1. wurtzite-stannite CZGS (No. 31): DFT-r2SCAN net spin moment 0.00 μB per atom
2. BaCsP4Ru4 (No. 123): DFT-PBE net spin moment 0.00 μB per atom
3. BaGe2Ir2 (No. 139): r²SCAN+rVV10 net spin moment 0.00 μB per atom
4. CuPS4Sr (No. 9): DFT-r2SCAN net spin moment 0.00 μB per atom